Q: What does ωB97M(2)//PBE0-D3(BJ) give for the gas-phase reaction Cu(hfac)(PEt3) → Cu(hfac) + PEt3 (hfac: hexafluoroacetylacetonato) (remark: this method missed its lab check)?
A: The DH_298 (bond dissociation enthalpy) is 219.6 kJ/mol.